Calculated properties

Within DFT-HSE06, Pd2TeSeS2 in P1 is found to have a calculated minimum vertical band gap of 1.512 eV. Within AM05, NbIrCo in P6_3/mmc, hexagonal is found to have an enthalpy of formation of -0.4 eV per atom. Within EAM (force field), Co2Pt4AuCu in P4mm, tetragonal (biaxially strained by -3% in the (110) plane) is found to have an E(ε) − E(0) of 15.86 meV per atom and a mean in-plane normal stress in the tension-positive convention of -6.454 GPa. Within HSE06+D3(BJ), HfVSe3Te in Pm, monoclinic (ferromagnetically ordered) is found to have a net spin moment of 0.2 μ_B/atom. MnRhCoGe in F-43m, cubic (-2% [111] uniaxial strain) was studied in DFT-HSE06, where its calculated VBM–CBM gap equals 0.0 eV. SrAuO2 in C2/m, monoclinic (-0.5% [010] uniaxial strain) was studied in MS-B86bl, where its volume equals 16 A^3/atom. CsK2TlCl4 in P2/m, monoclinic was studied in PET-OMat-S (machine-learned potential), where its VRH shear modulus G equals 7.85 GPa, its Hill Young's modulus E_H equals 20.08 GPa, its Poisson's ratio (Voigt–Reuss–Hill average) equals 0.279, its longitudinal sound velocity v_l (polycrystalline) equals 2.816 km s⁻¹, its polycrystalline transverse sound velocity equals 1.561 km s⁻¹ and its elastic Debye temperature θ_D equals 156.9 K. Ge7Si in Cm (+1.5% uniaxial strain along [100]) was studied in PET-OMAD-S (machine-learned potential), where its volume equals 23 A^3/atom. Within SevenNet-l3i5 (machine-learned potential), MnSn2 in I4/mcm (+2.4% uniaxial strain along [001]) is found to have an E(ε) − E(0) of 3.480 meV per atom and a uniaxial stress (+ tensile, − compressive) of 2.178 GPa. Within DFT-PBEsol, SrAu2ZnSn in C2, monoclinic is found to have a volume of 23 A^3/atom. Within OFR2, Mg3CrO6 in R3, rhombohedral is found to have an absorption edge at α = 10 μm⁻¹ of 1.032 eV, a reflectivity R(λ = 589 nm) of 45.87 %, a n(589 nm) of 2.385, a k at 589 nm of 2.483, a n(193 nm) of 1.407 and a k at 193 nm of 0.801. Within LAK, Al5PAs4 in Imm2 (remark: doubtful) is found to have an effective mass of electrons of 0.35 mₑ. Ti5Co4Pt in P4/mmm, tetragonal was studied in v2-sregTM (remark: doubtful), where its net spin moment equals 0.3 μ_B/atom. Within HSE06+D3, CTe2 in Pbcn, orthorhombic (biaxially strained by +1.2% in the (001) plane) is found to have a calculated VBM–CBM gap of 1.7 eV. Gd4PtHg2Ga in Pmmm, orthorhombic (-1.5% [010] uniaxial strain) was studied in SevenNet-l3i5 (machine-learned potential) (remark: without LO-TO splitting), where its highest-frequency Γ mode without LO–TO splitting equals 130 cm⁻¹. Within TPSS, Y8AsP3Sb4 in I4/mmm, tetragonal is found to have an electronic density of states near the Fermi level (within about 0.4 eV) of 0.126 states/eV per atom.